With DFT-r2SCAN, we obtain for the 193Ir Mössbauer spectrum of V2RuIr (Amm2) an isomer shift against Ir metal (Ir) of 1.55 mm/s.

With DFT-r2SCAN, we obtain for monoclinic CuGeTeO6 (C2/c, no. 15) a net magnetic moment of 0.00 μB/atom.